{"formula": "Ru(0001) with 1 ML of H in fcc sites", "case": "surface Ru atom (bonded to 4 H and 9 Ru; 0.1 Å above the adsorbate-free surface's top heavy atom) beside adsorbed atomic N, coverage 0.99 per nm²", "xc": "r²SCAN on r²SCAN+rVV10 geometries", "remark": "at best metastable, as a reacted form is lower; a bond of the surface opens", "Bader charge of Ru (ground state) [e]": 0.19, "Bader charge of Ru (with the core hole, counting its charge) [e]": -0.17}
{"formula": "uncovered (111) face of platinum", "case": "Ru atom (in C10H9Ru; bonded to 10 C, and to Pt of the surface) of the adsorbed product of the step RuCp2 → C10H9Ru* + H* (RuCp2 dissociates at a C-H bond of a ring), coverage 0.94 per nm²", "xc": "r²SCAN on r²SCAN+rVV10 geometries", "remark": "the program warned about the relaxation's electronic state; the product may have lower forms", "Bader charge of Ru (ground state) [e]": 0.66, "Bader charge of Ru (with the core hole, counting its charge) [e]": 0.38, "adsorbate's gain of Bader electrons with the core hole (which overstates the charge transfer)": 0.82}
{"formula": "interstitial Ru atom in OSG (SiCOH) with two methyl groups per three Si atoms", "case": "charge 0, mean over cells' lowest sites", "xc": "r2SCAN", "remark": "the glass is a bond-switching model", "Bader charge of Ru [e]": 0.23, "net spin moment [μB]": 0}
{"formula": "uncovered (110) face of molybdenum", "case": "Ru atom (bonded to 6 C, and to 4 Mo of the surface) of intact adsorbed Ru(EtCp)2, coverage 0.89 per nm²", "xc": "r²SCAN on r²SCAN+rVV10 geometries", "remark": "partly dissociated, with a bond stretched by over 18%", "Bader charge of Ru (ground state) [e]": 0.10, "Bader charge of Ru (with the core hole, counting its charge) [e]": -0.19, "adsorbate's gain of Bader electrons with the core hole (which overstates the charge transfer)": 1.02}